clean (10-10) surface of AlN, Cl atom (in Cl3Si; bonded to Si; Cl-Si 2.07 Å; one of 2 alike) of the adsorbed product of the step Si2Cl6 → SiCl3* + SiCl3* (SiCl3 = trichlorosilyl), 1.08 nm⁻² coverage / PBEsol ΔSCF on r²SCAN+rVV10 geometries (remark: not checked against measurements; the product may have lower forms) / core-level Cl 2p3/2 binding-energy shift (relative to Cl bonded to Si in gaseous Si2Cl6) -2.15 eV
Ir(111) with one fcc-bound O atom per four top-layer Ir atoms (2×2 periodicity), Cl atom (bonded to Si; one of 2 alike) of intact adsorbed SiMeCl3, 0.98 nm⁻² coverage / r²SCAN ΔSCF on r²SCAN+rVV10 geometries (remark: not checked against measurements; at best metastable, as a reacted form is lower; the hole is probably overscreened in this small cell; a charge-transfer final state, so the main line may lie higher) / core-level Cl 2p3/2 binding-energy shift (relative to Cl bonded to Si in gaseous SiMeCl3, after adding the adsorbate-free surface's work function) -0.51 eV / final-state (screening) part of the Cl 2p3/2 shift (relative to Cl bonded to Si in gaseous SiMeCl3, after adding the adsorbate-free surface's work function) -1.33 eV
Mo(110) with half a monolayer of O adsorbed at three-fold hollows in a (2×1) pattern, Cl atom (bonded to Ta, and to 2 Mo of the surface; one of 2 alike) of intact adsorbed TaCl5, 0.89 nm⁻² coverage / RPBE ΔSCF on r²SCAN+rVV10 geometries (remark: not checked against measurements; at best metastable, as a reacted form is lower) / core-level Cl 2p3/2 binding-energy shift (relative to Cl bonded to Ta in gaseous TaCl5, a mean over 5 such atoms, after adding the adsorbate-free surface's work function) -2.05 eV
pristine (010) facet of Pnma NiSi (smallest lattice constant b), Cl atom (bonded to W) of intact adsorbed WCl5, 0.89 nm⁻² coverage / PBEsol ΔSCF on r²SCAN+rVV10 geometries (remark: not checked against measurements; the thin slab distorts; the surface is metastable, as it has a lower form; at best metastable, as a reacted form is lower; a charge-transfer final state, so the main line may lie higher) / core-level Cl 2p3/2 binding-energy shift (relative to Cl bonded to H in gaseous HCl, after adding the adsorbate-free surface's work function) -4.80 eV
bare Co(0001) surface, Cl atom (bonded to Mo, and to 2 Co of the surface; one of 2 alike) of intact adsorbed MoOCl4, 1.19 nm⁻² coverage / RPBE ΔSCF on r²SCAN+rVV10 geometries (remark: not checked against measurements; at best metastable, as a reacted form is lower) / core-level Cl 2p3/2 binding-energy shift (relative to Cl bonded to Mo in gaseous MoOCl4, after adding the adsorbate-free surface's work function) -2.06 eV
(-111)-oriented monoclinic ZrO₂ after surface hydroxylation (4.5 × 10¹⁴ OH/cm² in bridging sites), Cl atom (bonded to Zr of the surface; one of 2 alike) of reacted PCl3 (split into ClP (on O) and 2 × Cl (on Zr)), 0.75 nm⁻² coverage / HSE06 ΔSCF on r²SCAN+rVV10 geometries (remark: not checked against measurements; other products may be lower) / core-level Cl 2p3/2 binding-energy shift (relative to Cl bonded to P in gaseous PCl3) -4.31 eV
bare Ta(110), Cl atom (bonded to 3 Ta of the surface) of reacted TaCl5 (split into Cl3Ta (on Ta) and 2 × Cl (on Ta)), coverage 0.81 per nm² / r²SCAN ΔSCF on r²SCAN+rVV10 geometries (remark: not checked against measurements; other products may be lower) / core-level Cl 2p3/2 binding-energy shift (relative to Cl bonded to Ta in gaseous TaCl5, a mean over 5 such atoms, after adding the adsorbate-free surface's work function) -1.40 eV / initial-state part of the Cl 2p3/2 shift (relative to Cl bonded to Ta in gaseous TaCl5, a mean over 5 such atoms, after adding the adsorbate-free surface's work function) 1.05 eV / final-state (screening) part of the Cl 2p3/2 shift (relative to Cl bonded to Ta in gaseous TaCl5, a mean over 5 such atoms, after adding the adsorbate-free surface's work function) -2.45 eV
hydroxylated wurtzite ZnO(0001) (5.6 bridging OH/nm²), Cl atom (bonded to Zn of the surface; accepting an H bond from O) of reacted SiHCl3 (split into Cl2HSi (on O) and Cl (on Zn)), 0.92 nm⁻² coverage / HSE06 ΔSCF on r²SCAN+rVV10 geometries (remark: not checked against measurements; the slab has an unscreened polarization field; other products may be lower) / core-level Cl 2p3/2 binding-energy shift (relative to Cl bonded to Si in gaseous SiHCl3) -5.38 eV
Ru(0001), with a quarter layer of O in hcp hollows (2×2), Cl atom (bonded to W, and to 2 Ru of the surface) of intact adsorbed WOCl4, coverage 0.99 per nm² / RPBE ΔSCF on r²SCAN+rVV10 geometries (remark: not checked against measurements; at best metastable, as a reacted form is lower) / core-level Cl 2p3/2 binding-energy shift (relative to Cl bonded to W in gaseous WOCl4, after adding the adsorbate-free surface's work function) -1.89 eV
(001)-oriented monoclinic HfO₂ after surface hydroxylation (7.6 × 10¹⁴ OH/cm² in bridging sites), Cl atom (in ClHf; bonded to Hf) of the adsorbed product of the step O-H* + (O)2HfCl2* → (O)3HfCl* + HCl (earlier: HfCl4 binds at O-H and loses Cl as HCl, then the grafted group loses Cl as HCl to another O-H), 0.95 nm⁻² coverage / HSE06 ΔSCF on r²SCAN+rVV10 geometries (remark: not checked against measurements; the product may have lower forms) / core-level Cl 2p3/2 binding-energy shift (relative to Cl bonded to Hf in gaseous HfCl4) -2.53 eV
(101)-oriented α-cristobalite SiO₂ with a single-silanol surface concentration of 4.9 × 10¹⁴ cm⁻², Cl atom (bonded to W; one of 2 alike) of intact adsorbed WO2Cl2, 0.61 nm⁻² coverage / HSE06 ΔSCF on r²SCAN+rVV10 geometries (remark: not checked against measurements) / core-level Cl 2p3/2 binding-energy shift (relative to Cl bonded to W in gaseous WO2Cl2) -1.21 eV
α-Al₂O₃ (0001) (hydroxylated, bridging OH: 15.3 nm⁻²), Cl atom (in Cl3Ta; bonded to Ta; accepting an H bond from O; one of 2 alike) of the adsorbed product of the step O-H* + O-TaCl4* → (O)2TaCl3* + HCl (earlier: TaCl5 binds at O-H and loses Cl as HCl), 0.73 nm⁻² coverage / PBEsol ΔSCF on r²SCAN+rVV10 geometries (remark: not checked against measurements; the product may have lower forms) / core-level Cl 2p3/2 binding-energy shift (relative to Cl bonded to Ta in gaseous TaCl5, a mean over 5 such atoms) -3.35 eV
bare W(110) surface, Cl atom (in Cl3W; bonded to W, and to W of the surface; one of 2 alike) of the adsorbed product of the step WCl4* → WCl3* + Cl* (earlier: WCl5 dissociates at its bond to Cl), 0.88 nm⁻² coverage / PBEsol ΔSCF on r²SCAN+rVV10 geometries (remark: not checked against measurements; the product may have lower forms) / core-level Cl 2p3/2 binding-energy shift (relative to Cl bonded to H in gaseous HCl, after adding the adsorbate-free surface's work function) -3.75 eV
bare Pd(111) surface, Cl atom (bonded to 3 Pd of the surface) of the adsorbed product of the step TiCl4 → TiCl3* + Cl*, 0.95 nm⁻² coverage / r²SCAN ΔSCF on r²SCAN+rVV10 geometries (remark: not checked against measurements; the product may have lower forms) / core-level Cl 2p3/2 binding-energy shift (relative to Cl bonded to Ti in gaseous TiCl4, after adding the adsorbate-free surface's work function) -2.78 eV / initial-state part of the Cl 2p3/2 shift (relative to Cl bonded to Ti in gaseous TiCl4, after adding the adsorbate-free surface's work function) 0.27 eV / final-state (screening) part of the Cl 2p3/2 shift (relative to Cl bonded to Ti in gaseous TiCl4, after adding the adsorbate-free surface's work function) -3.05 eV
clean C54-TiSi₂(001) slab, Cl atom (in Cl4Ta; bonded to Ta, and to Ti of the surface; Cl-Ta 2.43 Å, Cl-surface Ti 2.43 Å; one of 2 alike) of reacted TaCl5 (split into Cl4Ta (on Si and Ti) and Cl (on Ti)), 0.64 nm⁻² coverage / PBEsol ΔSCF on r²SCAN+rVV10 geometries (remark: not checked against measurements; the thin slab distorts; the surface is metastable, as it has a lower form; other products may be lower) / core-level Cl 2p3/2 binding-energy shift (relative to Cl bonded to Ta in gaseous TaCl5, a mean over 5 such atoms, after adding the adsorbate-free surface's work function) -2.72 eV
Ge(100)-p(2×2) (clean, buckled dimers), Cl atom (bonded to Si, and to Ge of the surface) of intact adsorbed Si2Cl6, 0.78 nm⁻² coverage / r²SCAN ΔSCF on r²SCAN+rVV10 geometries (remark: not checked against measurements; at best metastable, as a reacted form is lower) / core-level Cl 2p3/2 binding-energy shift (relative to Cl bonded to Si in gaseous Si2Cl6) -2.02 eV / initial-state part of the Cl 2p3/2 shift (relative to Cl bonded to Si in gaseous Si2Cl6) 0.33 eV / final-state (screening) part of the Cl 2p3/2 shift (relative to Cl bonded to Si in gaseous Si2Cl6) -2.35 eV
(0001)-oriented β-Si₃N₄ with surface concentrations of 6.0 × 10¹⁴ NH₂/cm² and 6.0 × 10¹⁴ NH/cm², Cl atom (in Cl2H3N2Si; bonded to Si; one of 2 alike) of the adsorbed product of the step N-SiCl3* + N2H4 → N-SiCl2(NHNH2)* + HCl (earlier: SiCl4 binds at N-H and loses Cl as HCl), 0.67 nm⁻² coverage / r²SCAN ΔSCF on r²SCAN+rVV10 geometries (remark: not checked against measurements; the product may have lower forms) / core-level Cl 2p3/2 binding-energy shift (relative to Cl bonded to Si in gaseous SiCl4) -2.49 eV / initial-state part of the Cl 2p3/2 shift (relative to Cl bonded to Si in gaseous SiCl4) -1.49 eV / final-state (screening) part of the Cl 2p3/2 shift (relative to Cl bonded to Si in gaseous SiCl4) -1.00 eV
clean (100) surface of TiN, Cl atom (in Cl3Si; bonded to Si) of the adsorbed product of the step SiCl3* → SiCl2* + Cl* (earlier: Si2Cl6 dissociates at its bond to SiCl3; SiCl3 = trichlorosilyl), 0.86 nm⁻² coverage / r²SCAN ΔSCF on r²SCAN+rVV10 geometries (remark: not checked against measurements; the program warned about the relaxation's electronic state; the product may have lower forms; a charge-transfer final state, so the main line may lie higher) / core-level Cl 2p3/2 binding-energy shift (relative to Cl bonded to Si in gaseous Si2Cl6, after adding the adsorbate-free surface's work function) -3.99 eV / final-state (screening) part of the Cl 2p3/2 shift (relative to Cl bonded to Si in gaseous Si2Cl6, after adding the adsorbate-free surface's work function) -1.78 eV
hydroxylated (001) face of anatase-phase TiO₂ bearing 4.7 terminal OH groups per square nanometer, Cl atom (bonded to Mo, and to Ti of the surface) of intact adsorbed MoO2Cl2, 0.78 nm⁻² coverage / r²SCAN ΔSCF on r²SCAN+rVV10 geometries (remark: not checked against measurements; the real surface's full reconstruction is left out) / core-level Cl 2p3/2 binding-energy shift (relative to Cl bonded to Mo in gaseous MoO2Cl2) -1.90 eV / initial-state part of the Cl 2p3/2 shift (relative to Cl bonded to Mo in gaseous MoO2Cl2) -0.45 eV / final-state (screening) part of the Cl 2p3/2 shift (relative to Cl bonded to Mo in gaseous MoO2Cl2) -1.45 eV
bare Si(100), with buckled dimers (p(2×2)), Cl atom (bonded to Si of the surface) of reacted MoO2Cl2 (split into ClMoO2 (on Si) and Cl (on Si)), coverage 0.85 per nm² / HSE06 ΔSCF on r²SCAN+rVV10 geometries (remark: not checked against measurements; other products may be lower) / core-level Cl 2p3/2 binding-energy shift (relative to Cl bonded to Mo in gaseous MoO2Cl2) -2.54 eV
bare Pt(111) surface, Cl atom (bonded to 3 Pt of the surface) of adsorbed atomic Cl, 0.94 nm⁻² coverage / PBEsol ΔSCF on r²SCAN+rVV10 geometries (remark: not checked against measurements) / core-level Cl 2p3/2 binding-energy shift (relative to Cl bonded to H in gaseous HCl, after adding the adsorbate-free surface's work function) -2.93 eV
adsorbate-free cubic-phase TaN(100) with structural distortion, Cl atom (in ClSn; bonded to Sn, and to Ta of the surface) of reacted SnCl4 (split into Cl2Sn (on Ta) and 2 × Cl (on Ta)), 0.65 nm⁻² coverage / r²SCAN ΔSCF on r²SCAN+rVV10 geometries (remark: not checked against measurements; the thin slab distorts; the surface is metastable, as it has a lower form; the slab is probably too thin, so it may be 0.4 eV off; other products may be lower) / core-level Cl 2p3/2 binding-energy shift (relative to Cl bonded to Sn in gaseous SnCl4, after adding the adsorbate-free surface's work function) -4.15 eV / initial-state part of the Cl 2p3/2 shift (relative to Cl bonded to Sn in gaseous SnCl4, after adding the adsorbate-free surface's work function) -1.85 eV / final-state (screening) part of the Cl 2p3/2 shift (relative to Cl bonded to Sn in gaseous SnCl4, after adding the adsorbate-free surface's work function) -2.30 eV
bare Cu(110) surface, Cl atom (bonded to 2 Cu of the surface) of the adsorbed product of the step SiH2Cl2 → SiH2Cl* + Cl*, 0.93 nm⁻² coverage / r²SCAN ΔSCF on r²SCAN+rVV10 geometries (remark: not checked against measurements; the product may have lower forms) / core-level Cl 2p3/2 binding-energy shift (relative to Cl bonded to Si in gaseous SiH2Cl2, after adding the adsorbate-free surface's work function) -3.95 eV / initial-state part of the Cl 2p3/2 shift (relative to Cl bonded to Si in gaseous SiH2Cl2, after adding the adsorbate-free surface's work function) -0.84 eV / final-state (screening) part of the Cl 2p3/2 shift (relative to Cl bonded to Si in gaseous SiH2Cl2, after adding the adsorbate-free surface's work function) -3.11 eV